formula & space group & system & method & remark & result \\
\hline
gaseous SbOCl2 & - & name: dichlorooxoantimony & G0W0@ωB97X-D3(BJ)//ωB97X-D3(BJ) & not checked against measurements & BE of occupied level 1 (levels counted from the highest, degeneracies grouped) 11.0 eV; BE of occupied level 2 (levels counted from the highest, degeneracies grouped) 11.7 eV; BE of occupied level 3 (levels counted from the highest, degeneracies grouped) 11.9 eV; BE of occupied level 4 (levels counted from the highest, degeneracies grouped) 12.1 eV; BE of occupied level 5 (levels counted from the highest, degeneracies grouped) 12.4 eV; BE of occupied level 6 (levels counted from the highest, degeneracies grouped) 12.5 eV \\
cubic Y$_2$O$_3$ & Ia$\bar{3}$ & Ru$_{\mathrm{i}}$, at the global minimum of its migration energy profile & DFT (r2SCAN) & the supercell may bias an open shell's anisotropy; not checked against measurements & lowest principal value of the elastic dipole tensor for q = +1, E$_F$ = E$_{VBM}$ (positive = expansive) 1.8 eV; middle eigenvalue of the elastic dipole tensor, charge state +1, E$_F$ at the valence band maximum (positive for lattice expansion) 7.6 eV; P$_{max}$(q = +1, E$_F$ = E$_{VBM}$), largest eigenvalue of the elastic dipole tensor (positive = expansion) 12.8 eV \\
gaseous MoCpBr & - & name: bromo(cyclopentadienyl)molybdenum & binary-encounter-Bethe (BEB) theory on G0W0 levels//ωB97X-D3(BJ) & not checked against measurements & σ$_{max}$ (total electron-impact ionization) 22.9 Å²; peak position of the electron-impact ionization cross section 66 eV \\
reaction Rh(MeCp)(chd)* → Rh(cyclo[C(CH2)CHCHCHCH])(chd)* + H* on Rh(111) precovered with 7.6 CO per nm² & - & 1.57 nm² cell, chd: 1,3-cyclohexadiene & optB88-vdW//rev-vdW-DF2 & the same calculation in rev-vdW-DF2 missed its lab check on clean surfaces' barriers & forward barrier E$_a$,fwd, referenced to the adsorbed reactant 0.43 eV; coverage-induced shift of the transition-state energy from its clean-surface value, both relative to the gas phase -0.79 eV \\
two GaSe-type AlS layers stacked antiparallel in the AbbA CbbC sequence & - & stacking listed bottom to top, anions in uppercase & HSE06 on r2SCAN+rVV10 geometries & not checked against measurements & valence band edge vs. the vacuum level above the top surface (at 0.30 of the way along Γ→K) -6.561 eV; wavefunction weight on layer 1 from the bottom at the valence band edge E$_v$ 50 %; wavefunction weight on layer 2 from the bottom at the valence band edge E$_v$ 50 %; E$_{CBM}$ at M w.r.t. the vacuum above the top surface -3.958 eV; CBM weight on layer 1 from the bottom 50 %; CBM weight on layer 2 from the bottom 50 % \\
molybdenum silicide (MoSi$_2$) & I4/mmm & Sb diffusing by the vacancy mechanism, occupying the Si lattice site, associated with a missing Si atom & PBEsol on r2SCAN geometries & not checked against measurements; may not be converged with the cell's size & solute–vacancy binding energy (positive = attractive) 0.91 eV \\
monoclinic ZrO2 & P21/c & Ir on Zr's site, charge +2, spin 3/2, about C1 symmetry, nucleus: Zr with 7 O at 2.03 to 2.42 Å, 3.4 Å from the atom with the most spin & PBEsol on HSE06 geometries & hardly checked against measurements for such a metal; the isotropic part lacks core polarization & axial hyperfine parameter b of ⁹¹Zr (defined by A∥ = a + 2b) -0.89 MHz \\
reaction COH* → OH* + C* on Al-terminated D023-ZrAl3(110) & - & - & harmonic transition-state theory on rev-vdW-DF2 & this method missed its lab check on barriers & log10 k$_b$ (s⁻¹ per site, unit coverages) at 300 °C -4.9 \\
zinc-blende AlAs & F-43m & Cu on Al's site, charge -2 & DFT (r2SCAN) & - & As Bader charge averaged over 4 atoms located 2.4 Å from the center of the defect -1.79 e; Al Bader charge averaged over 11 atoms located 4.0 Å from the center of the defect 2.01 e \\
reaction C2H2* → 2 CH* on Si/Ti-terminated C54-TiSi2(131) (axes a < b < c) & - & - & r2SCAN+rVV10//rev-vdW-DF2 & the same calculation in rev-vdW-DF2 missed its lab check & forward barrier E$_a$,fwd, referenced to the adsorbed reactant 1.14 eV; energy of the activated complex relative to the reactant in the gas phase -1.97 eV \\
2H-WS$_2$ & - & nearest-neighbor C$_{\mathrm{S}}$–C$_{\mathrm{S}}$ pair, 2H polytype, at the measured lattice, charge -2, D3h symmetry, local vibrational mode: the 2nd highest of 5, shared by the defect's C and C, 2-fold degenerate & DFT (r2SCAN) & - & change in harmonic wavenumber when both of the defect's carbon-12 atoms are replaced by carbon-13 -28.2 1/cm \\
hydroxylated ($\bar{1}$11) surface of monoclinic HfO$_2$ with 2.3 terminal and 2.3 bridging OH groups per nm² & - & surface Hf atom (bonded to 6 O, and to N of the adsorbate; 1.5 Å below the adsorbate-free surface's top heavy atom) beside the adsorbed product of the step O-H* + O-Zr(NMe2)3* → (O)2Zr(NMe2)2* + HNMe2 (earlier: Zr(NMe2)4 binds at O-H and loses NMe2 as HNMe2), surface concentration Γ = 0.76 nm⁻² & r2SCAN on r2SCAN+rVV10 geometries & the product may have lower forms & ground-state partial charge on Hf from Bader analysis 2.63 e; Bader charge of Hf with the core hole (hole charge included) 2.75 e \\
hydroxylated α-cristobalite SiO$_2$(101) with 4.9 single silanols per nm² & - & reaction O-Fe(C5H5)* + NH3 → O-Fe(NH2)* + CpH (co-reactant's ligand exchange; following O-H* + FeCp2 → O-Fe(C5H5)* + CpH; the grafted Fe is bonded to one O and one OH of the surface), surface supercell of 1.63 nm² & transition-state theory on rev-vdW-DF2//r2SCAN+rVV10 & r2SCAN+rVV10 missed its lab check on barriers; a lower path may exist; the products lie above the transition state & log10 of the number of barrier crossings per second per free site from the gas at 1 Torr, 200 °C -3.5; log10 of the number of barrier crossings per second per free site from the gas at 1 Torr, 300 °C -2.5; log10 of the number of barrier crossings per second per free site from the gas at 1 Torr, 400 °C -1.8; log10(k/s⁻¹) from the adsorbed state at 100 °C -5.1; log10(k/s⁻¹) from the adsorbed state at 200 °C -1.4; log10(k/s⁻¹) from the adsorbed state at 300 °C 1.0 \\
amorphous Ga-Zn oxide (Ga:Zn = 2:1) & - & Zn atom (bonded to 3 O and 2 H; to 4 O without the defect; 1.73 Å from the defect) at an O vacancy holding two H (charge 0; as two H on metals; the missing O was bonded to 2 Ga and 1 Zn; nearest metals Ga at 1.7 Å, Zn at 1.8 Å, Ga at 2.1 Å, Ga at 3.0 Å and Ga at 3.3 Å) & HSE06 on r2SCAN geometries & such values missed their lab check; a learned potential made the glass & ⁶⁷Zn C_Q 20.1 MHz \\
single Ag adatom at an A step (with a square microfacet) of Au(111) & - & - & transition-state theory on RPBE with r2SCAN+rVV10's prefactor & the same calculation in r2SCAN+rVV10 missed its lab check on barriers & downhill hop rate across the step edge, per path, 25 °C 1.8e+08 s⁻¹; downhill hop rate across the step edge, per path, 100 °C 1.1e+09 s⁻¹; downhill hop rate across the step edge, per path, 250 °C 8.8e+09 s⁻¹; downhill hop rate across the step edge, per path, 400 °C 2.8e+10 s⁻¹ \\
Nb(CH$_3$)$_3$Cl$_2$ + N$_2$H$_4$ → Nb(NH$_2$NH)(CH$_3$)$_2$Cl$_2$ + CH$_4$ TS (protolysis, gas phase) & - & singlet PES & ωB97X-D3(BJ) & - & breaking niobium–carbon bond distance 2.40 Å; breaking-bond Nb-C MBO 0.69; breaking hydrogen–nitrogen bond distance 1.24 Å; breaking-bond H-N MBO 0.41; Nb-N distance (forming bond) 2.18 Å; Mayer bond order of the forming Nb-N bond 1.00 \\
H-decorated V_O near the interface between the (100) face of orthorhombic Hf$_{0.5}$Zr$_{0.5}$O$_2$ and amorphous SiO$_2$ & - & 0.6 Å from interface 1 on the amorphous SiO$_2$ side & hybrid DFT (HSE06) & one site in one model; the passivant doesn't stay bonded at the defect & net spin polarization N↑ − N↓ in charge state +3 0.00 μ_B; minimum bond length at the H atom (H–O bond), charge state +3 0.969 Å; Q(H) from IAO analysis, charge state +3 0.43 e \\
reaction AlH2(Me-amd)* → AlH(Me-amd)* + H* on Al/Ru-terminated RuAl(110) & - & Me-amd: N,N'-dimethylacetamidinate & RPBE//rev-vdW-DF2 & the top lies below the separated reactants or products & forward barrier E$_a$,fwd, referenced to the adsorbed reactant 0.08 eV; energy of the activated complex relative to the reactant in the gas phase -2.98 eV \\
Al & Fm$\bar{3}$m & Mn-Ti pair (Mn on Al's site and Ti on Al's site), AFM pair configuration, d = 2.89 Å vs 2.82 Å on the ideal lattice, 4 host neighbors in common, 108-site cell & DFT (r2SCAN) & - & Mn site moment, m(Mn) 3.26 μ_B; Ti site moment, m(Ti) 0.36 μ_B \\
4H-SiC & P6$_3$mc & nearest-neighbor C$_{\mathrm{i}}$–Ti$_{\mathrm{Si}}$ pair, 4H polytype, charge +1, spin 1/2, on the quasi-cubic site of Si, about Cs symmetry, nucleus: C with 4 Si at 1.87 to 1.89 Å, 3.05 Å from the atom with the most spin, mean of 2 alike & hybrid DFT (HSE06) & this charge is never the stable one & ¹³C Fermi contact term a 10.4 MHz; ¹³C anisotropic hyperfine parameter b (A∥ = a + 2b) 1.89 MHz; N↑ − N↓ in the atom's Voronoi cell 0.017 electrons; integrated s spin density inside the atomic PAW sphere 0.002 electrons; p contribution to the site's PAW-sphere spin magnetisation 0.009 electrons \\
gas-phase dissociation MnCp(C2Me2)(CO) → MnCp(C2Me2) + CO & - & C2Me2: 2-butyne & B2GP-PLYP-D3(BJ)//ωB97X-D3(BJ) & not checked against measurements; a ground state's spin is unsure; spin-contaminated & bond dissociation energy at 0 K 0.57 eV \\
clean Si$_{0.5}$Ge$_{0.5}$(100)-p(2×2) with buckled dimers & - & surface Si atom (bonded to 2 Si and Ge, and to O of the adsorbate; 0.7 Å below the adsorbate-free surface's top heavy atom) beside intact adsorbed H2O, surface concentration Γ = 0.82 nm⁻² & PBEsol ΔSCF on r2SCAN+rVV10 geometries & one random arrangement of the alloy & BE(Si 2p3/2) relative to E$_{vac}$ of the surface prior to adsorption (single-line experimental calibration) 105.06 eV; binding energy offset of the silicon 2p3/2 photoemission peak from the substrate's own peak 0.77 eV \\
H transfer to the surface (SiH$_2$Cl$_2$* → SiHCl$_2$* + H*) on the Si-terminated TaSi$_2$(10$\bar{1}$2) slab with a preadsorbed Ta layer of 17.7 atoms nm⁻² & - & A = 1.53 nm² & optB88-vdW//rev-vdW-DF2 & the same calculation in rev-vdW-DF2 missed its lab check on clean surfaces' barriers; the layer has a lower arrangement that the search missed; the barrier may be far too high, as the path may not begin at the reactant's lowest pose; the saddle is mainly another motion than the bond's breaking; the clean surface's value is doubtful; further bonds break past the saddle; it binds differently on the clean surface & coverage-induced shift of the transition-state energy from its clean-surface value, both relative to the gas phase -0.14 eV \\
wet-etch step in which aqueous HF$_2$⁻ breaks the Sn-O bond of the SnO$_2$ cluster model Sn(OH)$_3$-OSn(OH)$_3$ & - & pathway with the entering group first bound to the metal, at 1 M etchant with 4 more explicit waters & ωB97M-V/SMD//B3LYP-D4 & this method missed its lab check; includes the metal's uptake of water; the metal may hold too few waters; forms with a further bridge, which can be much lower, were left out & G(product complex) − G(separated reactants) at 25 °C -142.0 kJ/mol \\